1. reaction Co(acac)2(g) + 2 SiH3N(CH3)2(g) → CoSi2(s) + 6/5 CH2CCCCH2(g) + 2 CH3NCH2(g) + 4 CO(g) + 43/5 H2(g), acac: acetylacetonate: RPBE//rev-vdW-DF2 (remark: this method missed its lab check, putting depositions too far uphill) reaction energy (electronic) 10.24 eV, Gibbs free energy of reaction at 200 °C and 1 bar partial pressure of each gas -0.05 eV, Gibbs free energy of reaction at 300 °C and 1 bar partial pressure of each gas -1.81 eV, Gibbs free energy of reaction at 400 °C and 1 bar partial pressure of each gas -3.58 eV
2. reaction Al(N(CH3)2)2F* → Al(N(CH3)2)F* + N(CH3)2* on Al-terminated D023-ZrAl3(110): rev-vdW-DF2 transition-state Al–N bond length for the bond being broken 2.79 Å, magnitude of the TS imaginary frequency with the slab atoms held fixed 166 cm-1, q_Bader(ads) at the TS -1.35 e, zero-point vibrational energy correction to the forward reaction barrier -0.03 eV